Computed values

dissociative electron attachment to gas-phase WOF yielding WF⁻ + O by CCSD(T)//ωB97X-D3(BJ) (remark: not checked against measurements) -> thermochemical threshold energy at 0 K 6.45 eV
gas-phase dissociative electron attachment e⁻ + TiCpF → TiF + Cp⁻ by B2GP-PLYP-D3(BJ)//ωB97X-D3(BJ) (remark: not checked against measurements) -> thermochemical threshold energy at 0 K 2.69 eV
the gas-phase dissociative electron attachment e⁻ + SnOI2 → SnI2⁻ + O by ωB97M-V//ωB97X-D3(BJ) (remark: not checked against measurements) -> thermochemical threshold energy at 0 K 0.51 eV
e + Pd(PF$_3$) → Pd+ + PF$_3$- + e (ion-pair production, gas phase) by CCSD(T)//ωB97X-D3(BJ) (remark: not checked against measurements) -> thermochemical threshold energy at 0 K 10.74 eV
the gas-phase dissociative ionization e⁻ + VBr2 → VBr + Br⁺ + 2 e⁻ by B2GP-PLYP-D3(BJ)//ωB97X-D3(BJ) (remark: not checked against measurements) -> thermochemical threshold energy at 0 K 15.82 eV
electron-induced dipolar dissociation of gaseous AlH$_2$(OH$_2$) into H⁻ and AlH(OH$_2$)⁺ by CCSD(T)//ωB97X-D3(BJ) (remark: not checked against measurements) -> thermochemical threshold energy at 0 K 8.43 eV
NH$_2$⁻ formation from gaseous ZnCl(NH$_2$) by electron-induced ion-pair dissociation, leaving ZnCl⁺ by r²SCAN-D4//ωB97X-D3(BJ) (remark: not checked against measurements) -> thermochemical threshold energy at 0 K 11.93 eV
the gas-phase dissociative ionization e⁻ + CoMe(CO)4 → Co(CO)4 + CH3⁺ + 2 e⁻ by r²SCAN-D4//ωB97X-D3(BJ) (remark: not checked against measurements; the double hybrid and the other functionals disagree) -> thermochemical threshold energy at 0 K 11.81 eV
gas-phase dissociative electron attachment e⁻ + TaCl(OMe) → Ta(OMe) + Cl⁻ by B2GP-PLYP-D3(BJ)//ωB97X-D3(BJ) (remark: not checked against measurements; a ground state's spin is unsure; spin-contaminated) -> thermochemical threshold energy at 0 K 1.97 eV
gas-phase dissociative ionization e⁻ + Ga(MeCp)Me2 → GaMe2 + MeCp⁺ + 2 e⁻ by ωB97M-V//ωB97X-D3(BJ) (remark: not checked against measurements; a ground state's spin is unsure) -> thermochemical threshold energy at 0 K 10.86 eV
electron-impact cracking of NCO gas to CN⁺ + O + 2e⁻, parent molecule: the neutral radical of the isocyanato ligand by CCSD(T)//ωB97X-D3(BJ) (remark: not checked against measurements) -> thermochemical threshold energy at 0 K 19.68 eV
the gas-phase dissociative ionization e⁻ + SiF3Cl → SiF3 + Cl⁺ + 2 e⁻ by B2GP-PLYP-D3(BJ)//ωB97X-D3(BJ) (remark: not checked against measurements) -> thermochemical threshold energy at 0 K 17.83 eV
dissociative electron attachment to gas-phase MnF$_4$ yielding MnF$_3$⁻ + F by r²SCAN-D4//ωB97X-D3(BJ) (remark: not checked against measurements) -> thermochemical threshold energy at 0 K 0.21 eV
gas-phase dissociative ionization e⁻ + SnHEt2 → SnHEt⁺ + C2H5 + 2 e⁻ by CCSD(T)//ωB97X-D3(BJ) (remark: not checked against measurements) -> thermochemical threshold energy at 0 K 9.50 eV
gas-phase dissociative electron attachment e⁻ + GeMe3F → GeMe3 + F⁻ by ωB97M-V//ωB97X-D3(BJ) (remark: not checked against measurements) -> thermochemical threshold energy at 0 K 2.43 eV
the gas-phase ion-pair formation e⁻ + ZrCl2(OH)2 → ZrCl(OH)2⁺ + Cl⁻ + e⁻ by r²SCAN-D4//ωB97X-D3(BJ) (remark: not checked against measurements) -> thermochemical threshold energy at 0 K 8.34 eV
gas-phase reaction e + Al(CF$_3$)Cl → CF$_3$⁺ + AlCl + 2e by B2GP-PLYP-D3(BJ)//ωB97X-D3(BJ) (remark: not checked against measurements) -> thermochemical threshold energy at 0 K 10.32 eV
process e⁻ + Bi(SH)$_2$ → Bi(SH) + SH⁻ (dissociative attachment, gas phase) by PBE0-D3(BJ)//ωB97X-D3(BJ) (remark: not checked against measurements) -> thermochemical threshold energy at 0 K -0.15 eV
gas-phase dissociative electron attachment e⁻ + GeH3Et → GeH3⁻ + C2H5 by CCSD(T)//ωB97X-D3(BJ) (remark: not checked against measurements) -> thermochemical threshold energy at 0 K 1.58 eV
dissociative electron capture by As(CF$_3$) to form As + CF$_3$⁻ in the gas phase by PBE0-D3(BJ)//ωB97X-D3(BJ) (remark: not checked against measurements) -> thermochemical threshold energy at 0 K 0.80 eV
gas-phase dissociative electron attachment e⁻ + BMe → B + CH3⁻ by ωB97M-V//ωB97X-D3(BJ) (remark: not checked against measurements) -> thermochemical threshold energy at 0 K 4.00 eV
gas-phase DEA channel SiH$_2$(NH$_2$) + e⁻ → SiH$_2$⁻ + NH$_2$ by ωB97M-V//ωB97X-D3(BJ) (remark: not checked against measurements) -> thermochemical threshold energy at 0 K 2.37 eV
the gas-phase ion-pair formation e⁻ + PH2(SH) → PH2⁺ + SH⁻ + e⁻ by r²SCAN-D4//ωB97X-D3(BJ) (remark: not checked against measurements) -> thermochemical threshold energy at 0 K 10.65 eV
gas-phase dissociative electron attachment e⁻ + GeCl3(OPh) → GeCl2(OPh)⁻ + Cl by B2GP-PLYP-D3(BJ)//ωB97X-D3(BJ) (remark: not checked against measurements) -> thermochemical threshold energy at 0 K 0.09 eV